DFT results

Within PBE0-D3(BJ)//ωB97X-D3(BJ), the gas-phase dissociation TiMeF → TiF + CH3 (remark: not checked against measurements) is found to have a bond dissociation energy at 0 K of 2.66 eV.
Within r2SCAN with spin–orbit coupling + Boltzmann transport with a constant mean free path, Chevrel-phase TlMo6S8 (r2SCAN-optimized geometry) (remark: the same calculation in r2SCAN missed its lab check) is found to have an ordinary weak-field Hall coefficient at 295 K (negative if electron-like) (field along a) of -8.49 ×10⁻¹⁰ m³/C, an ordinary weak-field Hall coefficient at 295 K (negative if electron-like) (field along c) of -6.41 ×10⁻¹⁰ m³/C and an ordinary weak-field Hall coefficient at 295 K (negative if electron-like) (averaged over directions) of -7.80 ×10⁻¹⁰ m³/C.
the reaction NH3* + I* → NH2* + HI* on the Ru(0001) surface was studied in rev-vdW-DF2 (remark: not checked against measurements), where its reaction energy (each species adsorbed separately) equals 2.24 eV.
The band of the scissor of NH2 bonded to N (mixed with the wag of NH2 bonded to N; one mode per cell) at the reacting site after the step N-MoF5* + N2H4 → N-MoF4(NHNH2)* + HF (earlier: MoF6 binds at N-H and loses F as HF; one surface proton had also moved) on (0001) face of beta-Si3N4 carrying 6.0 NH2 sites and 6.0 NH sites per nm² (1.5 nm² surface cell) was studied in rev-vdW-DF2 (remark: not checked against measurements; the product may have lower forms), where its infrared intensity (per cell, field normal to the surface) equals 13 km/mol.
Al vacancy in Al8Mo3 [C2/m] (cell with β = 101°) was studied in DFT-r2SCAN (remark: not checked against measurements), where its migration volume (along a) equals 2.1 Å³, its Vineyard attempt frequency (along a) equals 9.5 THz and its magnitude of the saddle's imaginary frequency (along a) equals 4.7 THz.
Within r2SCAN with spin–orbit coupling, Ta [Im-3m] (r2SCAN structure) is found to have a product ρλ of resistivity and mean free path (constant mean free path) of 4.35 ×10⁻¹⁶ Ω m².
Within DFT-PBEsol, interstitial O at the coincidence interface of B20 CoSi(001) with TiN(001) (one solute atom per 0.77 nm², matched at 4:9 surface cells, rotated by 0°, TiN strained by -2.4% and -2.4%) (remark: the same calculation in r2SCAN missed its lab check; an idealized interface, with no sites tried inside the TiN; the interface was relaxed in a higher electronic state) is found to have a Rice-Wang change in the work of separation per solute atom (negative if embrittling) (solute on the CoSi fracture surface) of -0.43 eV.
Within r2SCAN+rVV10, the band of the Si-O stretch of O bonded to two Hf and Si (mixed with the skeletal bend at Si bonded to three C and O; one mode per cell) at the reacting site after the step SiMe3(NMe2) → SiMe3* + NMe2* on bare monoclinic HfO2 (-111) slab (1.3 nm² surface cell) (remark: such values missed their lab check in r2SCAN+rVV10; the product may have lower forms) is found to have a harmonic wavenumber of 899 cm-1 and a harmonic wavenumber with D in place of H of 882 cm-1.